DFT results

* cubic PbSe(100) with a TiO₂(100) (P4₂/mnm) overlayer: r2SCAN+rVV10 with HSE06 band edges (remark: this method missed its lab check) conduction band step from PbSe to TiO₂ 0.13 eV
* β-PbF₂(110) with an orthorhombic BaTiO₃(010) overlayer: r2SCAN+rVV10 with HSE06 band edges (remark: this method missed its lab check) conduction band step from PbF₂ to BaTiO₃ -0.40 eV
* cubic PbS(110) with a monoclinic ScTaO₄(110) overlayer: r2SCAN+rVV10 with HSE06 band edges (remark: this method missed its lab check) conduction band step from PbS to ScTaO₄ 2.04 eV
* sillenite Bi₁₂SiO₂₀(110) with a tetragonal HfO₂(100) overlayer: r2SCAN+rVV10 with HSE06 band edges conduction band step from Bi₁₂SiO₂₀ to HfO₂ 2.28 eV
* trigonal PtS₂(0001) with a cubic PbSe(100) overlayer: r2SCAN+rVV10 with HSE06 band edges (remark: this method missed its lab check) conduction band step from PtS₂ to PbSe -0.15 eV
* cubic CaO(100) with a cubic PbTe(100) overlayer: r2SCAN+rVV10 with HSE06 band edges (remark: this method missed its lab check) conduction band step from CaO to PbTe -3.39 eV
* Fm-3m PbSe(110) on R-3m RbDyS2(10-14): r2SCAN+rVV10 with HSE06 band edges (remark: 4f levels left out; this method missed its lab check) conduction band step from RbDyS₂ to PbSe -1.79 eV
* rhombohedral GeSb₂Te₄(0001) with a cubic CdSe(111)A overlayer: r2SCAN+rVV10 with HSE06 band edges (remark: this method missed its lab check) conduction band step from GeSb₂Te₄ to CdSe 0.78 eV
* rhombohedral MgAl₂Se₄(0001) with a rhombohedral GeSb₂Te₄(0001) overlayer: r2SCAN+rVV10 with HSE06 band edges (remark: this method missed its lab check) conduction band step from MgAl₂Se₄ to GeSb₂Te₄ -1.04 eV
* Pnma Sb2Se3(100) on I4mm Pb2ZrTiO6(110) [perovskite (100)]: r2SCAN+rVV10 with HSE06 band edges (remark: this method missed its lab check) conduction band step from Pb₂ZrTiO₆ to Sb₂Se₃ -1.54 eV
* α-Ge₃N₄(101̄0) with a tetragonal Bi₂O₂Se(103) overlayer: r2SCAN+rVV10 with HSE06 band edges conduction band step from Ge₃N₄ to Bi₂O₂Se -2.56 eV
* orthorhombic KO(110) with an orthorhombic BiInO₃(100) overlayer: r2SCAN+rVV10 with HSE06 band edges conduction band step from KO to BiInO₃ -1.37 eV